First-principles data

Q: What does r2SCAN give for a Ga vacancy with added 2 H near the interface of amorphous HfO2 on amorphous InGa3Zn2O8 (3.0 Å into the amorphous InGa3Zn2O8 from interface 1) (remark: one site in one model; includes a wider rearrangement of the stack; the passivant doesn't stay bonded at the defect; an unsure charge correction; not checked against measurements)?
A: The binding energy (positive if bound) relative to 2 separate atoms of interstitial H 4.9 Å into the amorphous InGa3Zn2O8 (Fermi level at mid-gap of amorphous InGa3Zn2O8) is 0.20 eV.